According to r2SCAN+rVV10, ordered Mg0.5Hg0.5Te [R3m, no. 160] has a shear modulus G of 13.0 GPa, an elastic modulus (E) of 35.3 GPa, a negative ratio of transverse to axial strain of 0.35, a ρ of 5.86 g/cm3, a bulk modulus under hydrostatic loading of 40.6 GPa and an A^U of 1.1.

According to r²SCAN, VAu [C2/m, no. 12] has a stiffness coefficient c46 of -4.6 GPa.

According to r²SCAN, Ti3Pd4Sn2 [P-3m1] has an EFG tensor eigenvalue Vzz for Sn of -5.33 ×10²¹ V/m² and a Sn-site field-gradient asymmetry parameter of 0.00.

At the r²SCAN level, Y2Co2Ni15 [R-3m, no. 166] shows a ⟨q_Bader⟩(Y) of 1.76 e, a ⟨q_Bader⟩(Co) of 0.15 e and a ⟨q_Bader⟩(Ni) of -0.25 e.

At the r2SCAN+rVV10 level, RbLiAc2S4 [Cmcm] shows a modulus of the lithium nuclear quadrupole coupling e²Qq/h of 0.039 MHz, a highest Li NQR frequency of 0.020 MHz, an EFG tensor eigenvalue Vzz for Ac of 7.33 ×10²¹ V/m² and an Ac-site field-gradient asymmetry parameter of 0.34.

At the r²SCAN level, Sc2Ni2Al [C2/c, no. 15] shows a shear modulus G of 43.1 GPa, an elastic modulus (E) of 115 GPa, a negative ratio of transverse to axial strain of 0.33, a ρ of 4.85 g/cm3, a bulk modulus under hydrostatic loading of 114 GPa and an A^U of 0.28.

At the r2SCAN+rVV10 shifted to the HSE06 gap level, LiBiSnCl6 [P-31c, no. 163] shows a static refractive index n(0) of 2.11, an optical dielectric constant of 4.45, a n at 589 nm of 2.22, a static electronic birefringence of 0.014, a birefringence at 589 nm of 0.008 and an Abbe number Vd of 13.

At the r²SCAN level, VW6Mo5 [Immm] shows an unscreened Drude plasma energy of 6.54 eV, a minimum Drude plasma frequency over polarization directions of 6.23 eV, a lowest-energy plasmon of 12.47 eV, a fraction of incident sunlight absorbed by an opaque specimen of 36 %, a fraction of daylight transmitted by a 10-nm-thick film of 18 % and a width of the hyperbolic frequency range of 0.00 eV.

According to r2SCAN+rVV10, LaYSbTe [R3m, no. 160] has an average atomic basin volume of lanthanum from Bader analysis of 24.4 Å3, an average atomic basin volume of yttrium from Bader analysis of 17.2 Å3, an average atomic basin volume of antimony from Bader analysis of 42.7 Å3 and an average atomic basin volume of tellurium from Bader analysis of 42.6 Å3.

According to r²SCAN, LaCu6Ga6 [Immm, no. 71] has a maximum ρλ over the transport axes of 18.3 ×10⁻¹⁶ Ω m².

At the r2SCAN+U level, KCe2Cl4F3 [Cmmm] shows a formation enthalpy of -3.28 eV per atom.

At the r²SCAN level, La4NiGe3 [Pmm2, no. 25] shows a volume per atom of 26.2 Å³/atom.

At the r2SCAN shifted to the HSE06 gap level, K3IrF8 [I4/mmm, no. 139] shows an energy at which direct absorption first reaches 1 per micrometre of 4.68 eV, a computed onset energy in excess of the band gap Eg of 0.04 eV, an energy at which direct absorption first reaches 10 per micrometre of 5.75 eV, a direct absorption coefficient at 589 nm of 0.00 per μm and an ideal solar cell efficiency for a 0.5 μm thick absorber with direct absorption only of 0.0 %.

At the r2SCAN+rVV10 shifted to the HSE06 gap level, Sr2CaUS6 [P2_1/c, no. 14] shows a computed onset energy in excess of the band gap Eg of 0.32 eV, an energy at which direct absorption first reaches 10 per micrometre of 2.82 eV, a direct absorption coefficient at 589 nm of 0.00 per μm and an ideal solar cell efficiency for a 0.5 μm thick absorber with direct absorption only of 9.8 %.

At the r²SCAN level, TiV3W2 [P-3m1, no. 164] shows a CIELAB lightness of 82, a CIE 1976 a* coordinate of -1, a CIELAB b* of 3 and a C* (CIELAB color) of 3.

At the r2SCAN+rVV10 level, RbLiUS3 [Cmcm, no. 63] shows a formation enthalpy of -1.72 eV per atom.

At the r²SCAN level, Sr3Mg2Al7 [R-3m, no. 166] shows a width of the hyperbolic frequency range of 0.00 eV and an average interband contribution to Im(ε) in the 800–2500 nm range of 43.

At the r2SCAN+rVV10 level, C10H13NO5Rh [P-1, no. 2] shows a formation enthalpy of -0.41 eV per atom.

At the r2SCAN+U level, FeSnSbO6 [P-31c, no. 163] shows a modulus of the antimony nuclear quadrupole coupling e²Qq/h of 61.9 MHz, a highest Sb NQR frequency of 18.6 MHz, an EFG tensor eigenvalue Vzz for O of -10.8 ×10²¹ V/m², an O-site field-gradient asymmetry parameter of 0.34, a modulus of the oxygen nuclear quadrupole coupling e²Qq/h of 6.71 MHz and a highest O NQR frequency of 1.97 MHz.

At the r²SCAN level, NbRhIrPt [Pmmm, no. 47] shows a Nb 4d PDOS at EF (states/eV/Nb atom) of 0.29, a Rh 4d PDOS at EF (states/eV/Rh atom) of 0.88, an Ir 5d PDOS at EF (states/eV/Ir atom) of 0.73 and a Pt 5d PDOS at EF (states/eV/Pt atom) of 0.55.

According to r2SCAN+rVV10, C14H13BrN2OS [P-1, no. 2] has a modulus of the sulfur nuclear quadrupole coupling e²Qq/h of 34.3 MHz, a highest S NQR frequency of 18.3 MHz, an EFG tensor eigenvalue Vzz for Br of 74.5 ×10²¹ V/m², a Br-site field-gradient asymmetry parameter of 0.06, a modulus of the bromine nuclear quadrupole coupling e²Qq/h of 556 MHz and a highest Br NQR frequency of 278 MHz.

According to r²SCAN, AuSb2Se [Pmmm, no. 47] has a reflectivity (450 nm) of 75 %, a reflectivity (550 nm) of 73 %, a reflectivity (633 nm) of 69 % and a reflectivity (650 nm) of 69 %.

According to r2SCAN+U, Sr2FePuO6 [P21/c] has a mh at 9° to the (001) plane normal of 2.0 m0, an effective mass of holes in the b direction of 3.4 m0 and a hole mass 9° off the a-axis of 6.6 m0.

According to r2SCAN + spin-orbit coupling, ordered Na0.5Li1.5ZrS3 [C2/m, no. 12] has a spin splitting ΔEVB of 0.00 meV, a valence-band linear Rashba/Dresselhaus spin-splitting coefficient of 0.00 eV Å, a CB spin splitting of 0.00 meV and a SOC-induced spin-splitting parameter α (conduction band) of 0.00 eV Å.